Calculated properties

Crystal & Symmetry & Case & Theory & Remark & Result & experiment \\
\hline
MoIrGe2 & P21 & - & rSCAN & - & density of states within about 0.2 eV of the Fermi level 0.609 states/eV per atom & - \\
LiScF4 & R-3m & - & DFT-PBE & - & lattice constant a 3.719 Å; lattice constant c 17.26 Å; density 3.082 g/cm³; mean distance to the nearest neighbour 2.120 Å; shortest distance from Li to its first shell of neighbours 2.321 Å; longest distance from Li to its first shell of neighbours 2.360 Å & - \\
K2Zn3N2Te & P6/mmm & under 1.5 GPa & BLYP & - & volume 26 Å³ per atom & - \\
B35 FeGe & - & (0001)-layered antiferromagnetic order & DFT-PBE & - & density of states within about 0.4 eV of the Fermi level 0.772 states/eV per atom; largest spin moment on one atom 1.486 μB; energy relative to the ferromagnetic start -10.50 meV per Fe atom & FeGe (hexagonal, P6/mmm): ordered moment 1.7 μB (for Fe, neutron diffraction) \\
PdFe5 & P-6m2 & in the unit cell of PdNi5 & DFT-PBE & - & computed band gap 0.0 eV & - \\
ZrCl4 & P2/c & under 6 GPa & GLLB-SC & doubtful & hole mass (harmonic mean over directions) 1.294 m_e & - \\
Ir & - & - & DFT-PBEsol & - & bulk modulus 391 GPa & bulk modulus 355 GPa (fcc) \\
CoNiAl2 & P4/mmm & - & DFT-PBE & - & volume 12 Å³ per atom & - \\
TaRuRhCo & Pmmm & +1.5% uniaxial strain along [010] & DFT-PBEsol & without LO-TO splitting & top optical phonon 229 cm⁻¹ & - \\
TiS2 & - & 2D slab & DFT-HSE06 & - & computed smallest direct gap 1.140 eV & - \\
Mg2AsI & R3m & under 2 GPa & PET-OMat-S (machine-learned potential) & - & volume 30 Å³ per atom & - \\
wurtzite InAs & P63mc & under uniaxial strain of +1% in the [1-100] direction & PET-OMAD-S (machine-learned potential) & - & energy relative to the unstrained cell 0.551 meV/atom; uniaxial stress, positive in tension 0.627 GPa & - \\